Simulation summary

Co2Ag3 (R-3m)
functional: r2SCAN
remark: without LO-TO splitting
ω_max(Γ): 210 cm⁻¹

Cd3PFI2 (Pm)
functional: HSE06
computed bandgap energy: 1.57 eV